We ran LDA on FePCl (Pmn21) and found that its theoretical band-gap energy is 0.44 eV.
When orthorhombic PtSi (Pnma) (+1.2% biaxial strain in the (001) plane) is calculated with PBE, the density of states within about 0.2 eV of the Fermi energy is 0.241 states/eV per atom, the E_strained − E_unstrained is 3.318 meV per atom and the mean biaxial stress (tension positive) is 2.962 GPa.
We ran MACE-MPA-0+D3(BJ) (machine-learned potential) on Hf2 K1 La1 O6 (I-42m, no. 121) (uniaxial [001] strain of +1.5%) and found that its lowest q = 0 optical phonon frequency ν_opt (minus sign if imaginary) is -83.53 cm⁻¹.
We ran HSE06@PBE on MgCdSn2O6 (R3) (+2% biaxial strain in the (0001) plane) and found that its theoretical band-gap energy is 2.85 eV.